First-principles data

Crystal, Space group, Case, Theory, Remark, Result
wurtzite GaN, P6₃mc, "substitutional Cd on the Ga site next to substitutional Sn on the Ga site (Cd_Ga–Sn_Ga), charge-state-specific ground-state geometry", DD-r²SCAN, not checked against measurements, "relaxation volume (charge state +1, electron reservoir at the VBM) 15.4 Å3; V_rel (q = +1, E_F = CBM) 21.5 Å3; dE_f/dε_∥ ((001) biaxial strain, tension positive, charge state +1, E_F = E_VBM) -395 meV/%; strain derivative of the defect formation energy for uniaxial stress along [100] (tensile strain positive), charge state +1, E_F at the VBM, minimum over defect orientations -137 meV/%; formation energy change per unit tensile strain under [100] uniaxial stress, highest value over orientations, q = +1, E_F at the valence band maximum -131 meV/%"
α-quartz SiO₂, -, "substitutional C on the O site next to substitutional Hf on the Si site (C_O–Hf_Si), charge-state-specific ground-state geometry", r2SCAN, depends on the cell's size; not checked against measurements, "relaxation volume (charge state +1, electron reservoir at the VBM) 16.4 Å3; V_rel (q = +1, E_F = CBM) 31.3 Å3"
sinoite (Si₂N₂O), -, "substitutional B on the Si site next to substitutional C on the N site (B_Si–C_N), charge-state-specific ground-state geometry", DD-r²SCAN, not checked against measurements, "relaxation volume (charge state -1, electron reservoir at the VBM) -1.3 Å3; V_rel (q = -1, E_F = CBM) -11.5 Å3"
diamond-cubic Ge, Fd-3m, "substitutional Ga next to substitutional Sb (Ga_Ge–Sb_Ge), charge-state-specific ground-state geometry", r2SCAN, -, "relaxation volume ΔV_rel of the 0 charge state 11.9 Å3; slope of the defect formation energy versus biaxial strain in the (001) plane (tensile positive) for charge state 0 -69 meV/%; strain sensitivity of the defect formation energy under [110] uniaxial tensile stress, signed minimum over orientations (q = 0) -35 meV/%; maximum ∂E_form/∂ε over orientations, uniaxial tension along [110] with lateral relaxation, charge state 0 -33 meV/%"
BN, F-43m, "Mg on B's site next to Mg on B's site, in its lowest form at each charge", HSE06, not checked against measurements, "relaxation volume ΔV_rel of the 0 charge state 19.8 Å3; lower bound over defect orientations of the formation energy change per unit tensile biaxial strain in the (001) plane, defect charge 0 -818 meV/%; maximum dE_f/dε over defect orientations for biaxial tensile strain in the (001) plane, charge state 0 -699 meV/%; strain sensitivity of the defect formation energy under [110] uniaxial tensile stress, signed minimum over orientations (q = 0) -443 meV/%; maximum ∂E_form/∂ε over orientations, uniaxial tension along [110] with lateral relaxation, charge state 0 -262 meV/%"
monoclinic ZrO₂, P2₁/c, "substitutional Ge on the Zr site next to substitutional Mg on the Zr site (Ge_Zr–Mg_Zr), charge-state-specific ground-state geometry", DD-r²SCAN, the pair may not be bound; not checked against measurements, "relaxation volume (charge state -4, electron reservoir at the VBM) 16.6 Å3; V_rel (q = -4, E_F = CBM) 15.3 Å3; dE_f/dε_∥ ((001) biaxial strain, tension positive, charge state -4, E_F = E_VBM) -249 meV/%; formation energy strain slope, uniaxial tension ∥ [100], q = -4, E_F − E_VBM = 0 -259 meV/%"
alpha-quartz GeO2, P3121, "N on O's site next to Y on Ge's site, in its lowest form at each charge", r2SCAN, the pair may not be bound; not checked against measurements, "relaxation volume (charge state -1, electron reservoir at the VBM) 21.7 Å3; V_rel (q = -1, E_F = CBM) 15.0 Å3"
rutile SnO₂, P4₂/mnm, "substitutional Cd on the Sn site (Cd_Sn), charge-state-specific ground-state geometry", DD-r²SCAN, not checked against measurements, "relaxation volume (charge state -1, electron reservoir at the VBM) 6.2 Å3; V_rel (q = -1, E_F = CBM) -2.4 Å3"